DFT results

body-centered tetragonal indium (uniaxial strain ε = +2% along [001]) was studied in HSE06 hybrid DFT, where its density of states within about 0.2 eV of the Fermi level equals 0.365 states/eV per atom and its mean Fermi velocity equals 17.80 10⁵ m/s.

Ag2Te2Se (No. 12) was studied in r2SCAN meta-GGA, where its density of states within about 0.2 eV of the Fermi level equals 0.535 states/eV per atom.

Within HSE06 hybrid DFT, Sr2CAs2ClBr (No. 8) is found to have a volume of 29.9 Å³/atom.

Within r2SCAN meta-GGA, Rb2SeBr4 (No. 139) (biaxial ε∥ = +1%, (110) plane) is found to have a lowest optical phonon at the zone centre (negative if imaginary) of 27.44 cm⁻¹, a mean electronic relative permittivity of 3.157 and a long-wavelength refractive index (mean over directions) of 1.777.

Within GGA-PBEsol, AgZn5 (No. 189) is found to have a density of states within about 0.4 eV of the Fermi level of 0.184 states/eV per atom.

ordered Si0.375Ge0.625 (No. 25) was studied in GFN1-xTB (tight binding) (remark: without LO-TO splitting), where its highest zone-center phonon equals 426 cm-1.

germanium carbide (No. 166) (biaxial ε∥ = -1.5%, (0001) plane) was studied in r2SCAN meta-GGA, where its computed band gap equals 0.51 eV.

V2Cu5Pd (No. 21) was studied in optB86b-vdW (remark: not the ground state), where its computed band gap equals 0.00 eV.

Within r2SCAN meta-GGA, MgCaGe2P4 (I-4) is found to have a computed band gap of 1.33 eV.

Ba4O3 (No. 215) (biaxial ε∥ = +2.4%, (111) plane) was studied in r2SCAN meta-GGA, where its energy relative to the unstrained cell equals 5.754 meV/atom and its mean in-plane stress, positive in tension equals 1.173 GPa.

H2Pb2Se2BrCl (No. 8) was studied in DFT-LDA (remark: doubtful: it includes the strain energy of another functional's geometry), where its energy of mixing from HPbSeBr and HPbSeCl in the C2/m structure equals -1.115 meV/atom.

Within GGA-PBEsol, Cu3Sn (I4/mmm) is found to have a density of states within about 0.2 eV of the Fermi level of 0.237 states/eV per atom.

ordered Ge0.75Si0.25 (No. 51) (biaxial ε∥ = -3%, (010) plane) was studied in GFN1-xTB (tight binding), where its energy relative to the unstrained cell equals 16.99 meV/atom and its mean in-plane stress, positive in tension equals -3.474 GPa.

Ag2CuPSe4 (No. 82) was studied in r2SCAN meta-GGA, where its formation energy equals -0.17 eV/atom.

BaCaGe4S10 (No. 1) was studied in r2SCAN meta-GGA, where its lowest optical phonon at the zone centre (negative if imaginary) equals 49.68 cm⁻¹.

Within r2SCAN meta-GGA, B2 PdCu (No. 221) (remark: without LO-TO splitting) is found to have a highest zone-center phonon of 213 cm-1.

NbIrGe (P-6m2) was studied in optB88-vdW, where its formation energy equals -0.43 eV/atom.

Within GGA-PBEsol, NbAg3Au (Cm) is found to have a bulk modulus of 153 GPa.

iodine trifluoride (No. 36) was studied in HSE06+D3(BJ) (remark: doubtful: the cell's symmetry or starting geometry may have kept it from a lower structure), where its lowest optical phonon at the zone centre (negative if imaginary) equals 35.73 cm⁻¹.

NbMoSSe3 (No. 156) was studied in HSE06+D3(BJ) (remark: without LO-TO splitting), where its highest zone-center phonon equals 449 cm-1.

Within PET-OMAD-S (machine-learned potential), AlBN2 (No. 115) (biaxial ε∥ = -1%, (001) plane) is found to have an energy relative to the unstrained cell of 2.624 meV/atom and a mean in-plane stress, positive in tension of -5.294 GPa.

Sc2Zr2BiSb (No. 107) was studied in PET-OMat-S (machine-learned potential) (remark: without LO-TO splitting), where its highest zone-center phonon equals 220 cm-1.

Within r2SCAN meta-GGA, MgSnP2O8 (No. 12) is found to have a lattice constant a of 7.917 Å, a lattice constant b of 5.265 Å, a lattice constant c of 6.558 Å, a density of 4.046 g/cm³, a mean distance to the nearest neighbour of 1.606 Å and a β of the conventional cell of 91.27 °.

Within DFT-LDA, FeSeS (No. 31) (remark: doubtful: it includes the strain energy of another functional's geometry) is found to have a formation energy of -0.68 eV/atom.